Calculated properties

compound; space group; system; functional; remark; result
Pt₃AuZn₂; P4/mmm; (110) face, 4.0 Å slab; PBEsol; -; density of states within about 0.2 eV of the Fermi level 0.483 states/eV per atom
ScCoH3; Cmcm; (100) surface, 5.2 Å film; LDA; -; "density of states within about 0.2 eV of the Fermi level 0.425 states/eV per atom; spin polarisation near the Fermi level 10.96 %; largest spin moment on one atom 0.680 μB"
MgNiSn₂; Cmmm; (100) face, 11.5 Å slab; r2SCAN; -; density of states within about 0.2 eV of the Fermi level 0.499 states/eV per atom
Ni₃Sb; Pm-3m; (111) face, 4.2 Å slab; TM; doubtful: the average over energy may be far from the value at the Fermi level itself, and can even change the other way; density of states within about 0.2 eV of the Fermi level 1.228 states/eV per atom
Ni₇Al₃; C2/m; (010) face, 3.6 Å slab; optPBE-vdW; -; density of states within about 0.2 eV of the Fermi level 1.045 states/eV per atom
In8Al; I4/mmm; (100) surface, 5.1 Å film; HISS; -; density of states within about 0.2 eV of the Fermi level 0.502 states/eV per atom
La₆AgGa; I4/mmm; (100) face, 10.6 Å slab; r2SCAN; -; density of states within about 0.2 eV of the Fermi level 1.070 states/eV per atom
Sc3GaO; Cmcm; (110) surface, 9.5 Å film; GAM; -; density of states within about 0.2 eV of the Fermi level 0.980 states/eV per atom
YRhPO; P4/nmm; (101) face, 10.5 Å slab; WC; -; density of states within about 0.2 eV of the Fermi level 0.151 states/eV per atom
ZnIn₈; I4/mmm; -; mBEEF; doubtful; density of states within about 0.2 eV of the Fermi level 0.376 states/eV per atom
Ta5Ru3; P4/mmm; (110) surface, 6.7 Å film; HISS; -; density of states within about 0.2 eV of the Fermi level 0.543 states/eV per atom
HfCu₂; P6/mmm; (11-20) face, 8.4 Å slab; r²SCAN+rVV10; doubtful; density of states within about 0.2 eV of the Fermi level 0.718 states/eV per atom
NbRhPtCu; I-4m2; -; HSE06; -; "density of states within about 0.2 eV of the Fermi level 0.347 states/eV per atom; mean Fermi velocity 6.852 10⁵ m/s"
RuIrO₄; I4₁md; (100) face, 9.5 Å slab; HSE06; -; density of states within about 0.2 eV of the Fermi level 0.285 states/eV per atom
MgCuP; P-62m; (10-10) face, 21.7 Å slab; optB86b-vdW; doubtful; density of states within about 0.2 eV of the Fermi level 0.104 states/eV per atom
RuNiCu₂; R3m; (11-20) face, 3.9 Å slab; HSE03; doubtful: the cells may be in different spin or electronic states, so their differences needn't come from the stated change; density of states within about 0.2 eV of the Fermi level 0.310 states/eV per atom
La₂BiS; R-3m; (10-10) face, 7.6 Å slab; PBEsol; -; density of states within about 0.2 eV of the Fermi level 0.800 states/eV per atom
Sc₄HfN₄; R-3m; -; optB88-vdW; -; density of states within about 0.2 eV of the Fermi level 0.338 states/eV per atom
ZrMnGe; Pnma; (010) face, 7.4 Å slab; rev-vdW-DF2; -; "density of states within about 0.2 eV of the Fermi level 0.883 states/eV per atom; spin polarisation near the Fermi level -4.15 %; largest spin moment on one atom 3.144 μB"
AgAl₃; P4/nmm; (100) face, 7.2 Å slab; r2SCAN; doubtful; density of states within about 0.2 eV of the Fermi level 0.428 states/eV per atom
CaNiSiGe₂; I4mm; (100) face, 6.3 Å slab; LDA; doubtful; density of states within about 0.2 eV of the Fermi level 0.513 states/eV per atom
CaCu2Al; R-3m; (11-20) surface, 12.6 Å film; PBEsol; -; density of states within about 0.2 eV of the Fermi level 0.573 states/eV per atom
TaMo6; R-3; (11-20) surface, 11.8 Å film; HSE06; -; density of states within about 0.2 eV of the Fermi level 0.564 states/eV per atom
Ti₂VC₃; I4/mmm; (100) face, 6.0 Å slab; r2SCAN; -; density of states within about 0.2 eV of the Fermi level 0.487 states/eV per atom
Pt8Sn; I4/mmm; (100) surface, 8.4 Å film; HSE06; doubtful; density of states within about 0.2 eV of the Fermi level 0.778 states/eV per atom
Ag₄Al₃; R3m; (11-20) face, 4.4 Å slab; SCAN+rVV10; doubtful; density of states within about 0.2 eV of the Fermi level 0.444 states/eV per atom
NiCuAl; Cmcm; (010) face, 17.6 Å slab; HSE06; -; density of states within about 0.2 eV of the Fermi level 0.308 states/eV per atom
NiAs-type titanium monosulfide; -; (11-20) face, 8.0 Å slab; r2SCAN; -; density of states within about 0.2 eV of the Fermi level 0.767 states/eV per atom
Sr₂NiH₅; I4mm; -; r²SCAN+rVV10; -; density of states within about 0.2 eV of the Fermi level 0.239 states/eV per atom
LaIrGa₃; I4mm; (100) face, 6.4 Å slab; SCAN+rVV10; doubtful; density of states within about 0.2 eV of the Fermi level 0.653 states/eV per atom
Zr2SbP; P63/mmc; (11-20) surface, 9.5 Å film; r²SCAN+SOC; -; density of states within about 0.2 eV of the Fermi level 0.417 states/eV per atom
Ba2CaTaO6; C2/m; (010) surface, 8.9 Å film; PBEsol; -; density of states within about 0.2 eV of the Fermi level 1.021 states/eV per atom